Simulation summary

C18H17ClFNOS (P21) was studied in HSE06, where its theoretical direct gap Eg^dir equals 3.90 eV and its theoretical E_gap with SO coupling equals 3.87 eV.